Calculated properties

At the r²SCAN level, an O atom (bonded to 2 In and 1 Ga; 3.53 Å from the defect) at interstitial H (charge +1; as a hydroxyl; nearest metals Zn at 2.4 Å, Ga at 2.4 Å, In at 2.7 Å, Zn at 3.1 Å and In at 3.1 Å) in amorphous phase of In-Ga-Zn-O with 1:3:2 cation stoichiometry (remark: such values missed their lab check; a learned potential made the glass) shows a quadrupole coupling C_Q of ¹⁷O of 5.20 MHz and a field-gradient asymmetry η of 0.34.

According to r²SCAN, an O atom (bonded to 2 In, 1 Ga and 1 Zn; 3.23 Å from the defect) at an O vacancy (charge 0; the missing O was bonded to 1 In and 2 Ga; nearest metals Ga at 1.4 Å, In at 1.9 Å, Ga at 2.0 Å, In at 3.5 Å and In at 3.6 Å) in amorphous In-Ga-Zn oxide (In:Ga:Zn = 4:1:1) (remark: such values missed their lab check; a learned potential made the glass) has a quadrupole coupling C_Q of ¹⁷O of -3.50 MHz and a field-gradient asymmetry η of 0.36.

At the HSE06 on r2SCAN geometries level, an O atom (bonded to 3 Ga; 3.75 Å from the defect) at interstitial H (charge -1; as a hydroxyl; nearest metals Ga at 2.5 Å, Ga at 2.5 Å, Ga at 2.6 Å, Ga at 2.7 Å and Ga at 2.7 Å) in amorphous Ga2O3 (remark: such values missed their lab check; a learned potential made the glass; metals trap two of the electrons, and in HSE06 such forms are almost never as stable as charge +1; includes a lasting rearrangement of the glass) shows a quadrupole coupling C_Q of ¹⁷O of 6.19 MHz.

At the r²SCAN level, an O atom (bonded to 1 In and 2 Ga at 1.87 to 2.20 Å) in amorphous InGaZnO4 of low density (5.24 g/cm³) (defect-free, quenched sample 8) (remark: such values missed their lab check; a learned potential made the glass) shows a quadrupole coupling C_Q of ¹⁷O of 6.37 MHz and a field-gradient asymmetry η of 0.33.

At the LAK on r2SCAN geometries level, an O atom (bonded to 4 In; 2.68 Å from the defect) at an O vacancy holding two H (charge 0; as two H on metals; the missing O was bonded to 1 In and 2 Ga; nearest metals Ga at 1.8 Å, In at 2.1 Å, Ga at 2.9 Å, Ga at 3.0 Å and Ga at 3.3 Å) in a-In-Ga-O (cation ratio In:Ga = 1:1) (remark: such values missed their lab check; a learned potential made the glass; includes a lasting rearrangement of the glass) shows a quadrupole coupling C_Q of ¹⁷O of -1.87 MHz.

At the HSE06 on r2SCAN geometries level, an O atom (bonded to 3 Ga; 3.87 Å from the defect) at an O vacancy (charge +2; the missing O was bonded to 3 In; nearest metals In at 2.3 Å, In at 2.5 Å, In at 2.7 Å, Ga at 3.3 Å and Ga at 3.9 Å) in amorphous phase of In-Ga-Zn-O with 1:2:1 cation stoichiometry (remark: such values missed their lab check; a learned potential made the glass) shows a quadrupole coupling C_Q of ¹⁷O of 5.99 MHz.

According to HSE06 on r2SCAN geometries, an O atom (bonded to 1 In and 3 Zn at 1.97 to 2.20 Å) in a-In-Zn-O (cation ratio In:Zn = 1:2) (defect-free, quenched sample 1) (remark: such values missed their lab check; a learned potential made the glass) has a quadrupole coupling C_Q of ¹⁷O of -1.97 MHz.

At the HSE06 on r2SCAN geometries level, an O atom (bonded to 1 In and 3 Zn; 3.86 Å from the defect) at interstitial H (charge -1; as H on metal; nearest metals Zn at 1.7 Å, Zn at 1.9 Å, Zn at 2.3 Å, Zn at 2.6 Å and Zn at 3.1 Å) in amorphous In-Zn oxide (In:Zn = 1:5) (remark: such values missed their lab check; a learned potential made the glass; usually not the lowest form at this charge) shows a quadrupole coupling C_Q of ¹⁷O of -2.13 MHz.

According to LAK on r2SCAN geometries, an O atom (bonded to 1 Ga and 3 Zn at 1.86 to 2.08 Å) in amorphous phase of In-Ga-Zn-O with 2:1:3 cation stoichiometry (defect-free, quenched sample 2) (remark: such values missed their lab check; a learned potential made the glass) has a quadrupole coupling C_Q of ¹⁷O of 2.27 MHz.

At the r²SCAN level, an O atom (bonded to 3 In and 1 Zn; 3.59 Å from the defect) at interstitial H (charge +1; as a hydroxyl; nearest metals In at 2.4 Å, In at 2.5 Å, In at 2.6 Å, In at 2.8 Å and In at 3.3 Å) in amorphous In-Zn oxide (In:Zn = 5:1) (remark: such values missed their lab check; a learned potential made the glass) shows a quadrupole coupling C_Q of ¹⁷O of 1.77 MHz and a field-gradient asymmetry η of 0.52.

At the HSE06 on r2SCAN geometries level, an O atom (bonded to 4 Zn; 3.89 Å from the defect) at interstitial H (charge -1; as H on metal; nearest metals Ga at 1.6 Å, Zn at 2.0 Å, Zn at 2.8 Å, Zn at 2.9 Å and Zn at 3.1 Å) in a-Ga-Zn-O (cation ratio Ga:Zn = 1:5) (remark: such values missed their lab check; a learned potential made the glass; usually not the lowest form at this charge; includes a lasting rearrangement of the glass) shows a quadrupole coupling C_Q of ¹⁷O of -2.55 MHz.

At the r²SCAN level, an O atom (bonded to 3 In and 1 Zn at 1.99 to 2.37 Å) in a-In-Zn-O (cation ratio In:Zn = 2:1) (defect-free, quenched sample 1) (remark: such values missed their lab check; a learned potential made the glass) shows a quadrupole coupling C_Q of ¹⁷O of -1.76 MHz and a field-gradient asymmetry η of 0.35.

At the LAK on r2SCAN geometries level, an O atom (bonded to 1 In and 2 Ga; 3.06 Å from the defect) at an O vacancy holding one H (charge +1; as H on metal; the missing O was bonded to 2 In and 1 Zn; nearest metals In at 2.0 Å, Zn at 2.1 Å, In at 2.1 Å, Ga at 3.5 Å and In at 3.5 Å) in amorphous phase of In-Ga-Zn-O with 4:2:3 cation stoichiometry (remark: such values missed their lab check; a learned potential made the glass) shows a quadrupole coupling C_Q of ¹⁷O of 5.08 MHz.

At the LAK on r2SCAN geometries level, an O atom (bonded to 1 In, 1 Ga and 1 Zn; 2.71 Å from the defect) at interstitial H (charge -1; as H on metal; nearest metals Zn at 1.7 Å, In at 1.8 Å, Zn at 2.6 Å, Zn at 3.1 Å and Ga at 3.2 Å) in amorphous In-Ga-Zn oxide (In:Ga:Zn = 5:1:3) (remark: such values missed their lab check; a learned potential made the glass; usually not the lowest form at this charge) shows a quadrupole coupling C_Q of ¹⁷O of 3.46 MHz.

According to r2SCAN with semicore states, an O atom (bonded to 2 In and 2 Zn at 1.94 to 2.18 Å) (the lower in coupling of 2 such) in a-In-Zn-O (cation ratio In:Zn = 1:1) (defect-free, quenched sample 2) (remark: such values missed their lab check; a learned potential made the glass) has a quadrupole coupling C_Q of ¹⁷O of -4.05 MHz.

At the HSE06 on r2SCAN geometries level, an O atom (bonded to 1 In and 2 Ga at 1.86 to 2.21 Å) in amorphous In-Ga-Zn oxide (In:Ga:Zn = 2:3:1) (defect-free, quenched sample 2) (remark: such values missed their lab check; a learned potential made the glass) shows a quadrupole coupling C_Q of ¹⁷O of 5.17 MHz.

According to LAK on r2SCAN geometries, an O atom (bonded to 3 In; 3.21 Å from the defect) at interstitial H (charge -1; as H on metal; nearest metals In at 1.7 Å, In at 2.1 Å, In at 3.1 Å, In at 3.5 Å and Ga at 4.0 Å) in amorphous phase of In-Ga-Zn-O with 3:1:1 cation stoichiometry (remark: such values missed their lab check; a learned potential made the glass; usually not the lowest form at this charge; includes a lasting rearrangement of the glass) has a quadrupole coupling C_Q of ¹⁷O of 4.78 MHz.

According to HSE06 on r2SCAN geometries, an O atom (bonded to 2 In and 1 Ga; 3.72 Å from the defect) at interstitial H (charge -1; as a hydroxyl; nearest metals Zn at 2.3 Å, Zn at 2.4 Å, In at 2.5 Å, Ga at 2.6 Å and Ga at 2.8 Å) in amorphous In-Ga-Zn oxide (In:Ga:Zn = 1:1:2) (remark: such values missed their lab check; a learned potential made the glass; it may ionize in a larger cell; metals trap two of the electrons, and in HSE06 such forms are almost never as stable as charge +1) has a quadrupole coupling C_Q of ¹⁷O of 5.50 MHz.

At the HSE06 on r2SCAN geometries level, an O atom (bonded to 1 In, 2 Ga and 1 Zn at 1.86 to 2.19 Å) in amorphous phase of In-Ga-Zn-O with 3:1:2 cation stoichiometry (defect-free, quenched sample 1) (remark: such values missed their lab check; a learned potential made the glass; the sign means little, as η is near 1) shows a quadrupole coupling C_Q of ¹⁷O of -3.34 MHz.

According to LAK on r2SCAN geometries, an O atom (bonded to 2 Ga and 1 Zn; 2.96 Å from the defect) at an O vacancy (charge +2; the missing O was bonded to 2 Ga and 1 Zn; nearest metals Zn at 2.6 Å, Ga at 2.9 Å, Ga at 3.0 Å, Ga at 3.1 Å and Ga at 3.2 Å) in a-Ga-Zn-O (cation ratio Ga:Zn = 2:1) (remark: such values missed their lab check; a learned potential made the glass) has a quadrupole coupling C_Q of ¹⁷O of 5.18 MHz.

At the HSE06 on r2SCAN geometries level, an O atom (bonded to 3 In; 2.82 Å from the defect) at interstitial H (charge -1; as H on metal; nearest metals In at 1.8 Å, In at 2.0 Å, In at 3.1 Å, In at 3.4 Å and In at 3.4 Å) in amorphous In2O3 (remark: such values missed their lab check; a learned potential made the glass; usually not the lowest form at this charge; includes a lasting rearrangement of the glass) shows a quadrupole coupling C_Q of ¹⁷O of 4.71 MHz.

At the r²SCAN level, an O atom (bonded to 3 Ga at 1.82 to 1.99 Å) in amorphous phase of In-Ga-Zn-O with 1:4:1 cation stoichiometry (defect-free, quenched sample 1) (remark: such values missed their lab check; a learned potential made the glass) shows a quadrupole coupling C_Q of ¹⁷O of 4.15 MHz and a field-gradient asymmetry η of 0.70.

According to r²SCAN, an O atom (bonded to 2 In and 2 Zn at 1.94 to 2.12 Å) in amorphous In-Ga-Zn oxide (In:Ga:Zn = 2:1:1) (defect-free, quenched sample 4) (remark: such values missed their lab check; a learned potential made the glass) has a quadrupole coupling C_Q of ¹⁷O of -2.64 MHz and a field-gradient asymmetry η of 0.25.

According to LAK on r2SCAN geometries, an O atom (bonded to 1 In and 2 Ga; 2.97 Å from the defect) at interstitial H (charge +1; as a hydroxyl; nearest metals Ga at 2.4 Å, Ga at 2.5 Å, In at 2.7 Å, Ga at 2.8 Å and Ga at 3.0 Å) in a-In-Ga-O (cation ratio In:Ga = 1:5) (remark: such values missed their lab check; a learned potential made the glass) has a quadrupole coupling C_Q of ¹⁷O of 5.13 MHz.